First-principles data

Crystal  Space group  System  Method  Remark  Result
Hg3S2Se  P31m  -  r2SCAN  -  density 7.581 g/cm3; average distance from each atom to its closest neighbor 2.583 Å; lattice parameter along the a axis 7.362 Å; lattice parameter c 6.952 Å; mean bond length between the Hg site and its 4 nearest neighbours 2.605 Å
Sc4Nb3Se  Cmmm  -  PBEsol  -  formation energy 0.18 eV atom⁻¹
K2Li2ThS4  C2/m  -  optB86b-vdW  -  volume per atom 23.9 Å³/atom
Li4HF3  Pm-3m  -  PBEsol  -  lowest zone-center optical phonon frequency (negative if imaginary) 235.7 1/cm; average high-frequency dielectric constant 2.364; static refractive index n(0) averaged over directions 1.537; Δn (ne − no) 0.000
Ru2RhAl3  Cmmm  -  SevenNet-l3i5 (machine-learned potential)  without LO-TO splitting  highest optical phonon frequency at Γ 331 1/cm
GaAlP2  P2/m  -  r2SCAN  -  volume per atom 20.8 Å³/atom
Ba2SrRuO6  I4/m  -1% biaxial strain in the (001) plane  r2SCAN  not the ground state  lattice parameter along the a axis 5.917 Å; lattice parameter c 8.753 Å; density 6.061 g/cm3; average distance from each atom to its closest neighbor 2.128 Å; shortest bond length from Ru to its first coordination sphere 1.896 Å; maximum first-shell Ru–neighbour separation r_max 1.959 Å
Mg3ZnSeTe3  Cm  -0.75% biaxial strain in the (100) plane  DSH  -  calculated direct band gap 3.120 eV